{"formula": "H_i near the a-Y2O3/a-SiO2 interface", "case": "on the a-SiO2 side, 2.0 Å from interface 1, bonds: 1 O at charge +1, 1 Si at charge -1", "xc": "HSE06", "remark": "one site in one model; a metastable level; includes a wider rearrangement of the stack; the H stays a proton, with its electrons on the stack's own atoms; not converged with the cell's size; this method missed its lab check", "(0/-1) charge transition level above the a-Y2O3 VBM [eV]": 1.47, "E_c − E(0/-1), amorphous Y2O3 [eV]": 3.69, "(0/-1) charge transition level above the a-SiO2 VBM [eV]": 2.88, "E_c − E(0/-1), amorphous SiO2 [eV]": 4.59}